{"formula": "D019 Ti3Sn", "xc": "PBEsol", "E_form [eV/atom]": -0.4}
{"formula": "ZnSiSbP", "sg": "I212121", "xc": "MACE-MPA-0 (machine-learned potential)", "E_form [eV/atom]": -0.1}
{"formula": "MgNSe3", "sg": "R-3, no. 148", "xc": "TM", "remark": "doubtful: it includes the strain energy of another functional's geometry", "E_form [eV/atom]": -0.1}
{"formula": "C18H12N2O2", "sg": "P-1, no. 2", "xc": "rVV10", "E_form [eV/atom]": -0.2}
{"formula": "Al6N5P", "sg": "R3", "xc": "RPA@r²SCAN", "E_form [eV/atom]": -1.3}
{"formula": "Rb2NbBr6", "sg": "Fm-3m, no. 225", "xc": "r2SCAN", "E_form [eV/atom]": -1.6}
{"formula": "Sr2PbH8", "sg": "C2/m", "xc": "optB88-vdW", "remark": "doubtful: it includes the strain energy of another functional's geometry", "E_form [eV/atom]": -0.1}
{"formula": "VWB2", "sg": "Amm2, no. 38", "xc": "PBEsol", "E_form [eV/atom]": -0.7}
{"formula": "InAl2", "sg": "I4/mmm", "xc": "RPA@r²SCAN", "remark": "doubtful: it includes the strain energy of another functional's geometry", "E_form [eV/atom]": 0.1}
{"formula": "LuFeSi", "sg": "P-62m, no. 189", "xc": "PET-OMat-S (machine-learned potential)", "E_form [eV/atom]": -0.5}
{"formula": "Y3PdAg2", "sg": "P4/mmm, no. 123", "xc": "PBEsol", "E_form [eV/atom]": -0.5}
{"formula": "InZr3C2", "sg": "P63/mmc", "xc": "r2SCAN", "E_form [eV/atom]": -1.0}